Computed values

indium vacancy (V_In) close to the interface of arsenic-terminated In₀.₅Ga₀.₅As(001) with Al₂O₃, depth 2.3 Å in In₀.₅Ga₀.₅As from interface 2, the lower (001) In₀.₅Ga₀.₅As face, As-terminated, in contact with Al₂O₃, bonded to 4 As | hybrid DFT (HSE06) (remark: one site in one model; shallow levels aren't counted; the defect moves or rebonds away from this site) | stable charge across the gap of In0.5Ga0.5As: 1 e
V_As near the In₀.₅Al₀.₅As/In₀.₅Ga₀.₅As(001) interface, with the In₀.₅Al₀.₅As pseudomorphic, at a depth of 2.2 Å in the In₀.₅Al₀.₅As from interface 1, with 2 Al + 2 In as nearest neighbors | DFT (r2SCAN) (remark: one site in one model; shallow levels aren't counted) | stable charge across the gap of In0.5Ga0.5As: 1 e